## the gas-phase dissociative ionization e⁻ + GaH2(SiMe3) → GaH(SiMe3)⁺ + H + 2 e⁻
CCSD(T)//ωB97X-D3(BJ) results
remark: not checked against measurements
thermochemical threshold at 0 K: 9.22 eV

## the gas-phase dissociative ionization e⁻ + Ti(NMe2) → Ti + NMe2⁺ + 2 e⁻
r2SCAN-D4//ωB97X-D3(BJ) results
remark: not checked against measurements; a ground state's spin is unsure; the ion is taken intact, though it has a lower isomer
thermochemical threshold at 0 K: 12.08 eV

## gas-phase dissociative electron attachment e⁻ + SiH2Et2 → SiH2Et + C2H5⁻
CCSD(T)//ωB97X-D3(BJ) results
remark: not checked against measurements
thermochemical threshold at 0 K: 3.87 eV

## gas-phase electron-impact dissociative ionization HfH₃ + e⁻ → H⁺ + HfH₂ + 2e⁻
CCSD(T)//ωB97X-D3(BJ) results
remark: not checked against measurements
thermochemical threshold at 0 K: 16.73 eV

## the gas-phase dissociative electron attachment e⁻ + Si(OH)3(OEt) → Si(OH)3⁻ + OEt
r2SCAN-D4//ωB97X-D3(BJ) results
remark: not checked against measurements; a structure keeps a stray imaginary mode
thermochemical threshold at 0 K: 3.83 eV

## dissociative electron ionisation of an isolated AgCl(PH₃) molecule into Ag(PH₃)⁺, atomic chlorine and 2 outgoing electrons
PBE0-D3(BJ)//ωB97X-D3(BJ) results
remark: not checked against measurements
thermochemical threshold at 0 K: 10.11 eV

## the gas-phase dissociative electron attachment e⁻ + MoCp(CO) → Mo(CO)⁻ + Cp
r2SCAN-D4//ωB97X-D3(BJ) results
remark: not checked against measurements; a ground state's spin is unsure
thermochemical threshold at 0 K: 3.08 eV

## the gas-phase dissociative electron attachment e⁻ + ReO(NH2) → Re(NH2) + O⁻
PBE0-D3(BJ)//ωB97X-D3(BJ) results
remark: not checked against measurements
thermochemical threshold at 0 K: 5.37 eV

## RhCl₂ + O⁻ channel of DEA to gaseous RhOCl₂
PBE0-D3(BJ)//ωB97X-D3(BJ) results
remark: not checked against measurements
thermochemical threshold at 0 K: 2.00 eV

## gas-phase dissociative ionization e⁻ + MoO2(Me-amd) → MoO(Me-amd)⁺ + O + 2 e⁻, Me-amd: N,N'-dimethylacetamidinato
B2GP-PLYP-D3(BJ)//ωB97X-D3(BJ) results
remark: not checked against measurements
thermochemical threshold at 0 K: 13.26 eV

## the gas-phase dissociative electron attachment e⁻ + YCl2(NHMe) → YCl2 + NHMe⁻
r2SCAN-D4//ωB97X-D3(BJ) results
remark: not checked against measurements
thermochemical threshold at 0 K: 3.59 eV

## gas-phase dissociative ionization e⁻ + ReO3(OMe) → ReO2(OMe)⁺ + O + 2 e⁻
r2SCAN-D4//ωB97X-D3(BJ) results
remark: not checked against measurements
thermochemical threshold at 0 K: 15.11 eV

## electron-attachment-induced fragmentation of vapor-phase MoO₂S into MoOS⁻ and neutral O
ωB97M-V//ωB97X-D3(BJ) results
remark: not checked against measurements; unsure, as CCSD(T) disagrees
thermochemical threshold at 0 K: 3.19 eV

## gas-phase dissociative electron attachment e⁻ + SH(NEt2) → SH⁻ + NEt2
r2SCAN-D4//ωB97X-D3(BJ) results
remark: not checked against measurements
thermochemical threshold at 0 K: 0.03 eV

## gas-phase dissociative ionization e⁻ + OtBu → tBu + O⁺ + 2 e⁻, parent molecule: tert-butoxyl radical
CCSD(T)//ωB97X-D3(BJ) results
remark: not checked against measurements
thermochemical threshold at 0 K: 17.40 eV

## the gas-phase ion-pair formation e⁻ + WH5 → WH4⁺ + H⁻ + e⁻
PBE0-D3(BJ)//ωB97X-D3(BJ) results
remark: not checked against measurements
thermochemical threshold at 0 K: 10.63 eV

## the gas-phase dissociative electron attachment e⁻ + GaH2(SMe) → GaH2⁻ + SMe
ωB97M-V//ωB97X-D3(BJ) results
remark: not checked against measurements
thermochemical threshold at 0 K: 2.34 eV

## gas-phase ion-pair formation e⁻ + Zn(NMe2)2 → Zn(NMe2)⁺ + NMe2⁻ + e⁻
PBE0-D3(BJ)//ωB97X-D3(BJ) results
remark: not checked against measurements
thermochemical threshold at 0 K: 9.56 eV

## gas-phase dissociative electron attachment e⁻ + MoOCl(OMe) → MoOCl + OCH3⁻
B2GP-PLYP-D3(BJ)//ωB97X-D3(BJ) results
remark: not checked against measurements
thermochemical threshold at 0 K: 2.71 eV

## the gas-phase dissociative ionization e⁻ + InEt2(hmds) → InEt2 + hmds⁺ (rearranged) + 2 e⁻, hmds: bis(trimethylsilyl)amido
ωB97M-V//ωB97X-D3(BJ) results
remark: not checked against measurements
thermochemical threshold at 0 K: 9.27 eV

## gas-phase dissociative electron attachment e⁻ + isoprene → CH3C(CH2)CCH2⁻ + H, parent molecule: 2-methyl-1,3-butadiene
PBE0-D3(BJ)//ωB97X-D3(BJ) results
remark: not checked against measurements
thermochemical threshold at 0 K: 3.47 eV

## the gas-phase ion-pair formation e⁻ + GaBr2I → GaBr2⁺ + I⁻ + e⁻
PBE0-D3(BJ)//ωB97X-D3(BJ) results
remark: not checked against measurements
thermochemical threshold at 0 K: 7.72 eV

## gas-phase ion-pair formation e⁻ + TiCp(OMe)2 → TiCp(OMe)⁺ + OCH3⁻ + e⁻
r2SCAN-D4//ωB97X-D3(BJ) results
remark: not checked against measurements
thermochemical threshold at 0 K: 8.95 eV

## gas-phase dissociative ionization e⁻ + nBuNH2 → nPr + CH2NH2⁺ + 2 e⁻, parent molecule: butylamine
ωB97M-V//ωB97X-D3(BJ) results
thermochemical threshold at 0 K: 9.65 eV

## gas-phase dissociative electron attachment e⁻ + Ge(OH)(dmamp) → Ge(dmamp) + OH⁻, dmamp: 1-dimethylamino-2-methyl-2-propoxo
r2SCAN-D4//ωB97X-D3(BJ) results
remark: not checked against measurements
thermochemical threshold at 0 K: 2.71 eV

## the gas-phase ion-pair formation e⁻ + Ru(CO)2(PH3) → Ru(CO)2⁻ + PH3⁺ + e⁻
CCSD(T)//ωB97X-D3(BJ) results
remark: not checked against measurements
thermochemical threshold at 0 K: 9.92 eV

## gas-phase ion-pair formation e⁻ + Mg(NH2)(OiPr) → Mg(NH2)⁻ + OiPr⁺ (rearranged) + e⁻
CCSD(T)//ωB97X-D3(BJ) results
remark: not checked against measurements
thermochemical threshold at 0 K: 8.88 eV

## gas-phase dissociative electron attachment e⁻ + Si(OMe)3(OtBu) → Si(OMe)2(OtBu)⁻ + OCH3
ωB97M-V//ωB97X-D3(BJ) results
remark: not checked against measurements
thermochemical threshold at 0 K: 3.87 eV

## the gas-phase dissociative electron attachment e⁻ + MoMe(CO) → Mo(CO)⁻ + CH3
PBE0-D3(BJ)//ωB97X-D3(BJ) results
remark: not checked against measurements; a ground state's spin is unsure
thermochemical threshold at 0 K: 1.80 eV

## the gas-phase dissociative ionization e⁻ + Ru(PF3)4 → Ru(PF3)3 + PF3⁺ + 2 e⁻
r2SCAN-D4//ωB97X-D3(BJ) results
remark: not checked against measurements; a ground state's spin is unsure
thermochemical threshold at 0 K: 12.95 eV

## gas-phase dissociative ionization e⁻ + GaMe2(NC4H8) → GaMe(NC4H8)⁺ + CH3 + 2 e⁻, ligand: pyrrolidino
r2SCAN-D4//ωB97X-D3(BJ) results
remark: not checked against measurements
thermochemical threshold at 0 K: 9.06 eV

## gas-phase ion-pair formation e⁻ + guan → (CH3)2NC(N)NCH(CH3)2⁺ (rearranged) + iPr⁻ + e⁻, parent molecule: the neutral radical of the N,N'-diisopropyl-2-dimethylamidoguanidinato ligand
r2SCAN-D4//ωB97X-D3(BJ) results
remark: not checked against measurements
thermochemical threshold at 0 K: 8.09 eV